{"compound": "K3W2Rh4As6", "space_group": "I4/mmm", "method": "a learned potential, on a structure that the potential relaxed and DFT didn't", "MLIP-relaxed volume (no DFT relaxation) [A^3/atom]": 21.11, "ΔEf with both energy and relaxation from an ML potential instead of DFT [eV per atom]": -0.449, "energy relative to competing phases from a machine-learning potential, on a geometry optimized with the potential but not with DFT [meV atom⁻¹]": 62}
{"compound": "TiC on 2.1 nm HfO2 and 0.7 nm SiO2, oxygen plane with 3 C, contact plane with 3 Hf and 1 Ta", "method": "Our DFT code (PBE)", "Vth [V]": 0.346, "log₁₀ of the leakage current density through the gate stack [A/cm²]": -5.50, "2D carrier density in the channel [10¹²/cm²]": 4.98, "effective work function φ_eff [eV]": 4.55, "work of separation per unit area [J/m^2]": 8.79}
{"compound": "Th3Rh2B2C3", "space_group": "I4/mmm", "system": "(001) surface", "method": "DFT (r2SCAN)", "surface energy γ [J/m^2]": 1.2}
{"compound": "triclinic Li₃NaSiO₄", "space_group": "P1", "system": "O self-interstitial (Oᵢ)", "method": "DFT (r2SCAN)", "O binding energy (one added atom) [eV]": -0.13, "partial atomic volume of a single added O atom [Å³]": 10.5, "change in total magnetic moment of the cell on adding one O atom [Bohr magnetons]": 0.00}
{"compound": "germanium containing 10^19.95 aluminum atoms per cm³ and grown at 700 °C", "method": "HSE (25% exact exchange in Si, 33% in Ge) defect energies in mass action", "log10 hole carrier concentration (cm-3)": 19.95, "dopant chemical potential relative to saturation [eV]": -0.296}
{"compound": "orthorhombic Tm₃B₂N₄", "space_group": "Immm", "method": "DFT (r2SCAN)", "heat of formation [eV per atom]": -1.7}
{"compound": "cubic perovskite MoNaO₃", "method": "r2SCAN+U", "max. atomic moment [Bohr magnetons]": 0.40, "saturation magnetization [T]": 0.00, "spin polarization ratio at the Fermi energy (absolute value) [%]": 0.0, "lowest energy among non-FM spin configurations, referenced to FM [meV per magnetic atom]": -9}
{"compound": "C defect in Al₂₂Ga₂₂In₄N₄₈ (−1% strain)", "method": "VASP (PBEsol, Makov-Payne)", "depth of the (+/−) charge transition level [eV]": -0.458, "U_eff [eV]": 0.989, "vertical ionization energy of the defect [eV]": 0.213}
{"compound": "Ti2Cu3P4", "space_group": "Pm", "method": "DFT (r2SCAN)", "heat of formation [eV per atom]": -0.6}
{"compound": "trigonal magnesium bismuthide", "system": "face: (0 0 1)", "method": "a learned potential, on slabs that it relaxed and DFT didn't", "⟨γ⟩_Wulff (MLIP-relaxed slabs, not DFT-relaxed) [J/m^2]": 0.50, "fractional contribution of the dominant facet family to the Wulff surface area, using MLFF-relaxed rather than DFT-relaxed slabs [%]": 69, "Wulff shape flatness (MLIP-relaxed slabs, no DFT relaxation)": 1, "equilibrium morphology elongation (slabs optimised with an ML potential, not with DFT)": 1.17, "sphericity Ψ of the Wulff construction from slabs optimized with a machine-learned interatomic potential and not with DFT": 0.90, "Wulff area fraction of {001} from slabs relaxed with a machine-learned potential and not with DFT [%]": 6}
{"compound": "rhombohedral Gd₃O₄I", "space_group": "R3̄m", "method": "BEEF-vdW", "remark": "the magnetic order is undecided", "max. atomic moment [Bohr magnetons]": 6.76, "saturation magnetization [T]": 0.54, "lowest energy among non-FM spin configurations, referenced to FM [meV per magnetic atom]": -4}
{"compound": "(010)-oriented monoclinic Al₂Ga₂SeS₅ surface", "space_group": "Pc", "method": "r2SCAN+rVV10", "semilocal EA [eV]": 3.62, "ionisation potential from a semi-local functional [eV]": 6.14}
{"compound": "orthorhombic CuBa₂O₂I", "space_group": "Pmmn", "system": "gap: HSE06, wavelength: 589, thickness: 500", "method": "r2SCAN+rVV10 with independent particles and HSE06's gap, where absorption reaches 1 per μm", "remark": "by direct transitions alone, 0.38 eV above the indirect gap", "absorption onset (α = 1 μm⁻¹) [eV]": 3.87}
{"compound": "B3 zinc(II) oxide", "method": "DFT (r2SCAN)", "Wulff-averaged surface energy [J/m^2]": 1.14, "equilibrium morphology flatness": 1, "elongation of the equilibrium crystal habit": 1, "equilibrium morphology sphericity": 0.90, "energy of formation for a particle 5 nanometres in size [eV per atom]": -1.512}
{"compound": "trigonal MgI (magnesium monoiodide)", "space_group": "P3̄m1", "system": "start: r²SCAN", "method": "G0W0@r2SCAN", "smallest direct quasiparticle gap from G0W0 on top of r2SCAN [eV]": 2.55, "difference between the direct and fundamental band gaps (G0W0 from r2SCAN) [eV]": 0.43}
{"compound": "Y4Ni2CdSn", "space_group": "I4/mcm", "system": "interstitial H", "method": "BEEF-vdW", "H binding energy (one added atom) [eV]": 0.61, "partial atomic volume of a single added H atom [Å³]": -3.0, "change in total magnetic moment of the cell on adding one H atom [Bohr magnetons]": 0.00}
{"compound": "HfO2: monoclinic HfO2 with 2 N and 1 O added, structure 6a8109", "method": "Our DFT code (PBEsol)", "energy relative to the initial configuration [eV]": -0.50}
{"compound": "(101̄0)-oriented CaCu5-type Cu₅Sr surface", "method": "DFT (r2SCAN)", "surface energy γ [J/m^2]": 1.1}
{"compound": "(111)-oriented cubic zirconium oxysulfide surface", "method": "DFT (r2SCAN)", "surface energy γ [J/m^2]": 0.9}
{"compound": "FeOCl-type zirconium nitride bromide", "method": "rev-vdW-DF2", "net spin moment [Bohr magnetons per atom]": 0.0}
{"compound": "orthorhombic VCsB₂O₆", "space_group": "Pmn2₁", "method": "DFT (r2SCAN)", "heat of formation [eV per atom]": -2.5}
{"compound": "IrZnSn", "space_group": "F-43m", "method": "DFT (r2SCAN)", "ρ [g/cc]": 10.96, "decomposition energy (negative if stable) [meV atom⁻¹]": 69, "cohesive energy [eV per atom]": 4.18, "density of states at the Fermi level [per eV per atom]": 0.47}
{"compound": "(101̄0)-oriented hexagonal Rh₃LaB₂ surface", "space_group": "P6/mmm", "method": "r2SCAN+rVV10", "surface energy γ [J/m^2]": 2.3}
{"compound": "orthorhombic ThBa₂O₄", "space_group": "Pbam", "method": "DFT (r2SCAN)", "heat of formation [eV per atom]": -3.4}
{"compound": "tetragonal Pt₃Ti", "space_group": "I4/mmm", "system": "neutral Ti monovacancy (V_Ti), Ti-rich chemical potentials", "method": "DFT (r2SCAN)", "formation enthalpy [eV]": 4.9}
{"compound": "rutile-type iron dioxide", "method": "DFT (r2SCAN)", "Gibbs free energy change for converting adsorbed OH to adsorbed O [eV]": 1.95, "OH adsorption free energy [eV]": 1.93, "absolute deviation of ΔG_O − ΔG_OH from 1.6 eV [eV]": 0.35}
{"compound": "trigonal Na₃YBr₆ (sodium yttrium bromide)", "space_group": "P3̄1c", "method": "r2SCAN+rVV10", "heat of formation [eV per atom]": -1.9}
{"compound": "CsBa3(N3)Te3", "space_group": "P2/m", "method": "DFT (r2SCAN)", "net spin moment [Bohr magnetons per atom]": 0.0}
{"compound": "4H-SiC, doped with 10^18.3 cm⁻³ Ga, grown at 1800 °C with anion share 1", "method": "HSE06 defect energies with PBEsol corrections in mass action", "remark": "in holes, at the solubility limit", "common logarithm of the doping limit per cubic centimetre": 16.95}
{"compound": "Ge9As", "space_group": "R3m", "system": "(0001) surface", "method": "r2SCAN+rVV10", "surface energy γ [J/m^2]": 0.5}
{"compound": "SnS:Na (N_Na = 10^18.2 cm⁻³, T_growth = 275 °C, anion share = 1)", "method": "VASP (PBEsol with hybrid band edges)", "remark": "in holes, at the solubility limit", "common logarithm of the doping limit per cubic centimetre": 19.61}
{"compound": "rhombohedral Y₂CI₂", "space_group": "R3̄m", "method": "r2SCAN+rVV10", "net spin moment [Bohr magnetons per atom]": 0.0}